[PBEsol + Landauer transport] (21-32) twin-matrix interface in HCP titanium (remark: the same calculation in r2SCAN missed its lab check; its magnetic state is unsure): area-normalized resistance = 2.41 fΩ m², R̄ = 60.6 %, Landauer conductance divided by cross-sectional area = 0.2511 ×10¹⁵ S/m²